AmAl3SrO7 (No. 35)
functional: DFT-r2SCAN
volume: 13.3 A^3/atom